RbKFe4S6 (space group Amm2, #38) / r²SCAN / distance to the next valence band of its spin 0.00 eV
MgRhSi (space group Pnma, #62) / r²SCAN / width of hyperbolic range 0.00 eV / mean interband ε2 from 800 to 2500 nm 28